Simulation summary

| crystal | symmetry | system | functional | calculated band gap Eg [eV] |
|---|---|---|---|---|
| SrZn | - | film with its surfaces parallel to the (001) planes, thickness of about 12 Å, with substitution of the outermost Zn by Cd | HSE | 0.00 |
| Rh4Co(11-20) surface | No. 166 | film thickness 6.6 Å | r²SCAN | 0.00 |
| In3Al2P3Sb2(11-20) surface | No. 160 | film thickness 8.4 Å | HSE | 1.61 |
| Ti2Fe(110) surface | No. 139 | film thickness 10.4 Å | rMS-RPBEl | 0.00 |
| Fe2Nb2O7(010) surface | No. 12 | film thickness 12.1 Å | HSE | 2.46 |
| V2MoCr(110) surface | No. 225 | film thickness 12.6 Å | HSE | 0.00 |
| MgAs3P | No. 7 | - | r2SCANh | 0.82 |
| Pd2CuAl3 | No. 123 | - | rev-vdW-DF2 | 0.00 |